First-principles data

Q: What does r²SCAN+rVV10 give for the reaction O-Hf(C5H5)(NMe2)2* → O-Hf(C5H5)(NMeCH2)* + HNMe2 (hydrogen transfer between ligands; following O-H* + HfCp(NMe2)3 → O-Hf(C5H5)(NMe2)2* + HNMe2; the grafted Hf is bonded to one O of the surface) on low-cristobalite SiO2(101) with 4.9 single silanol groups per square nanometre (1.63 nm² cell) (remark: not checked against measurements)?
A: The ΔE_rxn (separated products, best site found) is 1.88 eV and the energy of reaction to the adsorbed products (desorption not included) is 0.74 eV.

Q: What does r²SCAN-D4//ωB97M-V give for the gas-phase reaction Ru(hfac)2(CO)2 + H2 → RuH(hfac)(CO)2 + Hhfac (hfac: hexafluoroacetylacetonato) (remark: not checked against measurements; the saddle lies below the separated products; oxidative addition wasn't searched)?
A: The one-step enthalpic barrier at 298 K, measured from the isolated reactants is 70.8 kJ/mol.

Task: estimate the DFT-r2SCAN result for an In atom (bonded to 5 O; 2.76 Å from the defect) at interstitial H (charge +1; as a hydroxyl; nearest metals In at 2.4 Å, In at 2.8 Å, In at 2.8 Å, In at 2.9 Å and Ga at 3.0 Å) in amorphous In-Ga-Zn oxide (In:Ga:Zn = 4:1:1) (remark: such values missed their lab check, which had only other elements; a learned potential made the glass).
Answer: QCC C_Q for In-115 -200 MHz and asymmetry parameter η of the electric field gradient tensor 0.60

Task: estimate the HSE06 on r²SCAN geometries result for a Zn atom (with a share of the trapped electrons; neighbours O at 1.94, 1.98 and 2.13 Å; nearest metal In at 2.52 Å; 2.7 Å from the defect) at an O vacancy holding one H (charge -1; as H on metal; the missing O was bonded to 1 In, 2 Ga and 1 Zn; nearest metals Ga at 1.8 Å, In at 2.5 Å, Ga at 2.5 Å, Zn at 2.7 Å and Zn at 2.9 Å) in low-density a-InGaZnO4 (ρ = 5.53 g/cm³) (remark: such values missed their lab check; a learned potential made the glass; it may ionize in a larger cell; metals trap two of the electrons, and in HSE06 such forms are almost never as stable as charge +1; includes a lasting rearrangement of the glass).
Answer: ⁶⁷Zn quadrupolar coupling constant C_Q -23.0 MHz and asymmetry parameter η of the electric field gradient tensor 0.55

Q: What does r²SCAN+rVV10 give for the reaction SiH4(g) → SiH3* + H* (dissociative adsorption) at the two atoms of one dimer (bare Si and bare Si) on otherwise Br-covered Si(001)-2×1 (2.36 nm² cell) (remark: not checked against measurements)?
A: The binding energy before reaction (negative if bound) is -0.56 eV and the ΔE_rxn from the separated reactants to the product is -2.39 eV.

Q: What does DFT-HSE06 give for Fe on Sn's site in rutile SnO2 (P42/mnm) (charge 0, spin 2, about D2h symmetry, nucleus: Sn with 6 O at 2.05 to 2.12 Å, 3.7 Å from the atom with the most spin, mean of 4 alike)?
A: The site spin magnetisation (Voronoi-cell integration) is 0.003 electrons, the s-orbital spin population in the atom's PAW sphere is 0.002 electrons, the p-projected spin magnetization within the atom's PAW sphere is 0.002 electrons and the Nd↑ − Nd↓ in the atom's PAW sphere is -0.001 electrons.

Task: estimate the PBE0-D3(BJ)//ωB97X-D3(BJ) result for the gas-phase ligand exchange CuI + SiH2Cl2 → CuCl + SiH2ClI (remark: not checked against measurements).
Answer: molar reaction enthalpy ΔrH at T = 298 K 58.4 kJ/mol

Task: estimate the LAK on r²SCAN geometries result for an In atom (bonded to 5 O; to 6 O without the defect; 2.24 Å from the defect) at an O vacancy (charge 0; the missing O was bonded to 2 In and 1 Ga; nearest metals Ga at 1.6 Å, In at 1.7 Å, In at 2.2 Å, Zn at 3.8 Å and In at 3.9 Å) in amorphous 2:1:1 indium-gallium-zinc oxide (remark: such values missed their lab check, which had only other elements; a learned potential made the glass).
Answer: QCC C_Q for In-115 204 MHz

Task: estimate the ωB97M-V//ωB97X-D3(BJ) result for the formation of WO(SiH3O)(SiH3)Cl2 from WO2Cl2 and Si2H6 via gas-phase addition (remark: not checked against measurements).
Answer: Δ‡H at 298 K (singlet PES, referenced to separated reactants) 112.0 kJ/mol

Task: estimate the HSE06 on r²SCAN+rVV10 geometries result for layered hexagonal Al0.83Sc0.17N alloyed with La (8.33% of the cation sublattice), flat layers imposed (stress-free, one quasi-random Al36Sc8La4N48 cell) (remark: not checked against measurements).
Answer: E − Ewz 205.1 meV per formula unit

Q: What does r²SCAN-D4//ωB97X-D3(BJ) give for the gas-phase dissociative electron attachment e⁻ + RuOCl2 → RuCl2 + O⁻ (remark: not checked against measurements; a ground state's spin is unsure)?
A: The thermochemical threshold at 0 K is 3.11 eV.

Task: estimate the r²SCAN-D4//ωB97X-D3(BJ) result for the reaction BCl3(PH3)(g) → BCl3(g) + PH3(g) (remark: not checked against measurements).
Answer: ΔE_diss(0 K) 0.24 eV